orthorhombic Sn<sub>3</sub>GeSi<sub>2</sub>N<sub>8</sub> (Imm2, #44), neutral vacant N site (Va<sub>N</sub>) (next to 1 Ge, 1 Si and 2 Sn), supercell of 28 atoms
functional: PBEsol
remark: doubtful
total spin magnetic moment of the cell: 0.332 Bohr magnetons
maximum site-projected spin moment: 0.045 Bohr magnetons

L10 NiFe (P4/mmm), (110) surface, 7.0 Å film
functional: PBEsol
net magnetization: 1.67 Bohr magnetons per atom